Simulation summary

We ran transition-state theory on optB88-vdW//r²SCAN+rVV10 on the reaction [C2H3O2]* + WF6 → F* + [C2H3O2]WF5 at a full inhibitor layer of acetic acid (bound by AcOH + NH2* → C2H3O2* + NH3; 4.3 per nm²) on NH2/NH-terminated amorphous Si3N4 (4.3 NH2/nm², 4.3 NH/nm²) (cell footprint 1.16 nm², gas pressure set to 10 Pa) (remark: not checked against measurements; a higher saddle may lie on the way; from a constrained structure, not a true saddle; its edge-sharing tetrahedra may be unusually reactive; one patch of a glass that a learned potential made; the slab has a lower form; with estimated vibrations) and found that its decadic logarithm of the rate coefficient in s⁻¹ for reaction out of the adsorbed state at 400 °C is 1.4.

When wurtzite-structure GaN containing 8.33 at.% magnesium and 8.33 at.% zirconium relative to total cations (fully relaxed, single Ga40Mg4Zr4N48 SQS, single domain) is calculated with r²SCAN+rVV10 (remark: not checked against measurements), the e33 is 1.25 C/m², the e31 is -0.50 C/m², the e15 is -0.31 C/m² and the effective thin-film piezoelectric coefficient e31,f is -0.92 C/m².

When Cu self-diffusion along the coincidence interface of Cu(111) with Ti(0001) (CSL-type match of 4:3 surface cells, in-plane rotation 30°, Ti strain -0.6% and -0.6%) is calculated with DFT-PBEsol (remark: the same calculation in r2SCAN missed its lab check; an idealized interface; metastable, as the host can rebuild around the defect), the Cu vacancy formation energy is 1.25 eV.

We ran ωB97M-V//r²SCAN+rVV10 on the reaction Ni(OH)* + Cl* → Ni vacancy + NiCl(OH)(g) at a top Ni atom (originally bonded to 5 Cl) on NiCl2(10-14) surface (1.44 nm² supercell) (remark: not checked against measurements) and found that its etch product desorption energy is 4.02 eV.

We ran PBEsol on rescaled r²SCAN geometries on a freestanding (100) thin film (t = 0.71 nm) of CoSi2 (cobalt disilicide) (Fm-3m, #225) (5-atomic-layer slab, Si termination on both surfaces, ordered F overlayer adsorbed on the upper one at a coverage of 7.1 atoms/nm², 300 K, current ∥ [011]) (remark: not checked against measurements) and found that its conductance per unit width in the ballistic limit is 6.70 G₀/nm, its G_ballistic/A is 0.733 ×10¹⁵ S/m², its (G_bal/A)/(G_bal/A)_bulk is 0.911, its relative conductivity σ/σ_bulk (constant-τ approximation, same τ for both) is 0.701 and its ballistic conductance ratio G/G_clean (same crystallographic direction) is 0.988.

We ran rev-vdW-DF2//r²SCAN+rVV10 on the reaction Hf-O-H* + TiCl4 → Hf-O-TiCl3* + HCl (next cycle's ligand exchange; following O-H* + HfCl4 → O-HfCl3* + HCl and then O-HfCl3* + H2O → O-HfCl2(OH)* + HCl and then O-HfCl2(OH)* + H2O → O-HfCl(OH)2* + HCl and then O-HfCl(OH)2* + H2O → O-Hf(OH)3* + HCl; the grafted Hf is bonded to one O and one OH of the surface) on OH-terminated α-cristobalite SiO2(101), 4.9 single SiOH/nm² (1.63 nm² supercell) (remark: not checked against measurements; other bonds change too) and found that its energy of the separated products relative to the separated reactants is -0.11 eV, its ΔE_rxn from the separated reactants to the adsorbed products, prior to desorption is -0.34 eV and its energy cost of desorbing the gaseous product from the surface is 0.24 eV.

We ran HSE06+D3(BJ)//r²SCAN+rVV10 on a cluster of 4 Cu atoms on the 2×1-reconstructed Si(100) surface with one H adsorbed on each dimer atom (adsorbed without reacting with the surface) (remark: the same calculation in r2SCAN+rVV10 missed its lab check; an atom lies within the surface; rests on an intact structure that is metastable against reacting with the surface; the flat form isn't level) and found that its energy of the heaped or upright form less the flat-lying form is 0.13 eV.

When Sc-doped monoclinic Hf0.5Zr0.5O2 (P21/c) with Sc on 18.8% of cation sites and charge-compensating vacancies on 4.69% of O sites (0 GPa, Hf13Zr13Sc6O61 quasirandom supercell, single configuration) is calculated with DFT-HSE06 (remark: not checked against measurements), the shortest pseudocubic lattice parameter is 5.148 Å, the intermediate pseudocubic lattice parameter is 5.149 Å and the longest pseudocubic lattice parameter is 5.293 Å.

When B interstitial in a stack of monoclinic ZrO2(010) between two TiN(001) electrodes with 5.5 more O per nm² (interface 1, 1.2 Å from the electrode's surface plane, 9.2×10¹³ /cm²) is calculated with DFT-r2SCAN (remark: one site in one model; includes a wider rearrangement of the stack; only its sign was checked against measurements), the ΔSBH for electrons (positive = increase in effective work function) is -0.14 eV.

We ran DFT-r2SCAN on Sc on W's site at the top of the slip by 1/2[1-11] on (110) in W (Im-3m) and found that its Bader charge of Sc at the site nearest the fault plane is 1.40 e, its distance between scandium and its closest atom, for Sc on the site nearest the fault plane is 2.798 Å, its QTAIM charge of Sc at a site remote from the fault is 1.40 e, its dNN(Sc) far from the fault is 2.787 Å and its relaxation volume far from the fault is 2.4 Å3.

When dissolved La in TiAl3 (I4/mmm) (rich limits set by the pure elements or spontaneous vacancies, ignoring other compounds) is calculated with PBEsol on r²SCAN geometries (remark: the same calculation in r2SCAN missed its lab check), the Ti-rich equilibrium activation enthalpy of diffusion via V_Al, with its most stable site as the zero of energy is 2.70 eV and the equilibrium Ea for Al-vacancy-assisted diffusion from the ground-state site, Al-rich is 4.59 eV.

We ran ωB97M-V/SMD//B3LYP-D4 on the second saddle point on the pathway for aqueous-phase Si–N cleavage by H2SO4 in a Si(NH2)3–NH2 cluster representing silicon nitride (3 further explicit waters, etchant at 1 mol/L, its parts already together, associative path; at this point: Si-N breaks) and found that its Wiberg bond order (WBO) of the silicon–nitrogen bond to the leaving group is 0.05, its q_IAO(central Si) is 1.82 e and its IAO partial charge of the leaving nitrogen atom is -0.88 e.

We ran r²SCAN+rVV10 on a Hf atom (in C11H24HfN3; bonded to 3 N and 5 C, and to 2 O of the surface) of reacted HfCp(NMe2)3 (split into C9H17HfN2 (on O) and C2H7N (with H from the slab, with no bond to the surface)) on a-HfO2 (6.7 OH/nm²) (coverage 0.84 × 10¹⁴ cm⁻²) (remark: one small patch, and a learned potential made the glass; other products may be lower) and found that its height above the topmost non-hydrogen atom of the adsorbate-free surface is 1.2 Å.

We ran TASK on an O vacancy with added H and F near the interface of amorphous HfO2 on amorphous InGaZn4O7 (0.2 Å into the amorphous HfO2 from interface 1) (remark: one site in one model; shallow levels aren't counted; includes a wider rearrangement of the stack) and found that its equilibrium charge state over the entire bandgap of amorphous InGaZn4O7 is 2 e.

We ran HISS on Cl occupying the oxygen site in amorphous 1:2:1 In-Ga-Zn oxide (O site originally coordinated by three Zn at 1.93, 1.94 and 2.01 Å and one Ga at 2.02 Å) (remark: a learned potential made the glass; not checked against measurements; one site in one model) and found that its (+/−) thermodynamic transition level below the conduction band edge is -0.97 eV.

When a Ga atom (neighbours O at 1.82, 1.82, 1.84 and 1.92 Å; nearest metal In at 3.01 Å; 5.07 Å from the defect) at an O vacancy holding one H (charge 0; as H on metal; the missing O was bonded to 2 In and 2 Zn; nearest metals Zn at 1.9 Å, In at 2.0 Å, In at 2.5 Å, Zn at 2.8 Å and In at 3.5 Å) in non-crystalline InGaZnO4 formed by cooling at 270 kelvin per picosecond is calculated with LAK on r²SCAN geometries (remark: not checked against measurements; a learned potential made the glass; the isotropic part lacks core polarization; this form is never the stable one in HSE06), the isotropic hyperfine parameter for ⁶⁹Ga is 27.4 MHz, the gallium-69 principal hyperfine value of least magnitude is 25.6 MHz, the intermediate-magnitude principal value of the ⁶⁹Ga hyperfine tensor is 26.1 MHz and the largest-magnitude ⁶⁹Ga A-tensor principal component is 30.4 MHz.